* amorphous HfO2 with 6.7 OH per nm², reaction O-H* + Ru(EtCp)2 → O-Ru(EtCp)* + EtCpH (Ru(EtCp)2 = bis(ethylcyclopentadienyl)ruthenium) at a full inhibitor layer of 3-hexyne (bound by hexyne + H* → C6H11*; 2.5 per nm²), less one molecule per cell,, 1.19 nm² cell, gas at 10 Pa: transition-state theory on optB88-vdW//r2SCAN+rVV10 (remark: not checked against measurements; from a constrained structure, not a true saddle; one patch of a glass that a learned potential made; with estimated vibrations) log10 of the reaction probability per impingement at T = 250 °C -16.0
* pristine Ru(0001), reaction [C2H3O2]* + TiCl4 → Cl* + [C2H3O2]TiCl3* at a full inhibitor layer of acetic acid (bound by AcOH → C2H3O2* + ½ H2; 7.6 per nm²), at a gas pressure of 10 Pa, in a 1.57 nm² simulation cell: transition-state theory on r2SCAN+rVV10 (remark: not checked against measurements; with estimated vibrations) log10 of the reaction probability per impingement at T = 250 °C -16.6
* pristine TiN(100), reaction [C6H13S]* + MoCl5 → Cl* + [C6H13S]MoCl4 at a full inhibitor layer of hexanethiol (bound by HexSH → C6H13S* + ½ H2; 5.6 per nm²), at a gas pressure of 10 Pa, in a 1.78 nm² simulation cell: transition-state theory on optB88-vdW//r2SCAN+rVV10 (remark: not checked against measurements; a higher saddle may lie on the way; from a constrained structure, not a true saddle; with estimated vibrations) log10 of the reaction probability per impingement at T = 400 °C -20.5
* bare W(110), reaction Mo(PhEt)2 → C16H19Mo* + H* (by C-H scission; Mo(PhEt)2 = bis(ethylbenzene)molybdenum) at a full inhibitor layer of aniline (bound by aniline → C6H6N* + ½ H2; 2.0 per nm²), 1.48 nm² cell, gas at 10 Pa: transition-state theory on r2SCAN+rVV10 (remark: not checked against measurements; a structure isn't fully relaxed; with estimated vibrations) log10 of the reaction probability per impingement at T = 250 °C 0.0
* bare Mo(110), reaction MoCl5 → MoCl4* + Cl* at a full inhibitor layer of benzotriazole (bound by benzotriazole → C6H5N3*; 2.0 per nm²), less one molecule per cell,, 1.54 nm² cell, gas at 10 Pa: transition-state theory on optB88-vdW//r2SCAN+rVV10 (remark: not checked against measurements; an upper limit; with estimated vibrations) log10 of the reaction probability per impingement at T = 400 °C 0.0
* amorphous Al2O3 with 7.2 OH per 100 Å² of surface, reaction [C2H5O]* + Mo(PhEt)2 → [C2H5O]Mo(PhEt)* + PhEt (Mo(PhEt)2 = bis(ethylbenzene)molybdenum) at a full inhibitor layer of ethanol (bound by EtOH + OH* → C2H5O* + H2O; 5.4 per nm²), less one molecule per cell,, at a gas pressure of 10 Pa, in a 1.11 nm² simulation cell: transition-state theory on HSE06-D3(BJ)//r2SCAN+rVV10 (remark: not checked against measurements; from a constrained structure, not a true saddle; one patch of a glass that a learned potential made; the slab has a lower form; the top may be a constrained point on the way into the layer; with estimated vibrations) log10 of the reaction probability per impingement at T = 250 °C -27.8